DFT results

When a Ga atom (with a share of the trapped electrons; neighbours O at 1.85, 1.86 and 1.93 Å; nearest metal Zn at 2.50 Å; 2.21 Å from the defect) at interstitial H (charge -1; as a hydroxyl; nearest metals Ga at 2.2 Å, Zn at 2.3 Å, Ga at 2.7 Å, Ga at 2.7 Å and In at 3.0 Å) in amorphous InGaZnO₄ (a-InGaZnO₄) is calculated with r²SCAN (remark: a learned potential made the glass; metals trap two of the electrons, and in HSE06 such forms are almost never as stable as charge +1), the additional s electron count in the atom's sphere compared with its defect-free value is 0.12.